First-principles data

According to PBE, MoN2Ti (R-3m) has a formation energy per atom of -0.95 eV/atom.
According to r2SCAN, ordered Mg0.5Hg0.5S (P4/mmm) has a formation energy per atom of -0.83 eV/atom.
At the PBE level, normal spinel magnesium orthostannate shows a formation energy per atom of -2.26 eV/atom.
According to PBEsol, As4HfIr3Rh3 (Amm2) (remark: doubtful: it includes the strain energy of another functional's geometry) has a formation energy per atom of -0.38 eV/atom.
According to PBE+D4, AgLi2Sb (Fm-3m) has a formation energy per atom of -0.40 eV/atom.
At the r2SCAN+rVV10 level, Al2CuRh (P4/mmm) (remark: doubtful: it includes the strain energy of another functional's geometry) shows a formation energy per atom of -0.69 eV/atom.
At the MACE-MPA-0 (machine-learned potential) level, AlCMnV (P3m1) (P3m1-ordered, unlike-pair fraction 17%) shows a formation energy per atom of -0.37 eV/atom.
According to PBEsol, AlGa2P3 (Cm) has a formation energy per atom of -0.46 eV/atom.
According to MACE-MPA-0 (machine-learned potential), Pt2ScW (Amm2) has a formation energy per atom of -0.57 eV/atom.
According to PBE+U, Cs2CuFeF6 (P-3m1) has a formation energy per atom of -2.54 eV/atom.
At the PBE level, CaMg (Imma) shows a formation energy per atom of 0.02 eV/atom.
According to LDA, Cu2PBr (P-6m2) (remark: doubtful: it includes the strain energy of another functional's geometry) has a formation energy per atom of 0.10 eV/atom.
At the SevenNet-0 (machine-learned potential) level, CHfN2Ta2 (P3m1) shows a formation energy per atom of -1.08 eV/atom.
At the PBE level, Ge2TiSnO6 (R3m) shows a formation energy per atom of -1.72 eV/atom.
According to PBE, ordered YSc0.5Al0.5N2 (P2/m) (remark: doubtful: it includes the strain energy of another functional's geometry) has a formation energy per atom of -1.45 eV/atom.
According to PBEsol, lithium thioantimonate (I-43m) has a formation energy per atom of -0.74 eV/atom.
At the optB88-vdW level, BiGe2S8Sb3 (C222) shows a formation energy per atom of -0.41 eV/atom.
At the PBEsol level, O6PbRu2Zr (P4/mmm) shows a formation energy per atom of -1.26 eV/atom.
According to MACE-MPA-0 (machine-learned potential), ordered AlP0.5Sb0.5 (P-4m2) has a formation energy per atom of -0.33 eV/atom.
At the MACE-MPA-0 (machine-learned potential) level, 6R-calcium disilicide (R-3m) shows a formation energy per atom of -0.39 eV/atom. Measurements on CaSi2 (R-3m) find a formation enthalpy of -151 kJ/mol (C12, 298 K).
According to MACE-MPA-0 (machine-learned potential), ordered Zr0.5Ti0.5N (C2/m) has a formation energy per atom of -1.70 eV/atom.
At the rev-vdW-DF2 level, ordered MoSe0.5Te1.5 (Imm2) shows a formation energy per atom of -0.32 eV/atom.
According to PBE, CoKO2 (I-42d) has a formation energy per atom of -1.24 eV/atom.
At the PET-OMat-S (machine-learned potential) level, SnSiC2 (P63mc) shows a formation energy per atom of 0.41 eV/atom.